According to LAK on r2SCAN geometries, an O atom (bonded to 3 Ga; 3.98 Å from the defect) at an O vacancy (charge 0; the missing O was bonded to 3 Ga; nearest metals Ga at 1.4 Å, Ga at 1.6 Å, Ga at 2.3 Å, Zn at 3.2 Å and Ga at 3.3 Å) in amorphous Ga-Zn oxide (Ga:Zn = 2:1) (remark: such values missed their lab check; a learned potential made the glass) has a quadrupole coupling C_Q of ¹⁷O of 5.26 MHz.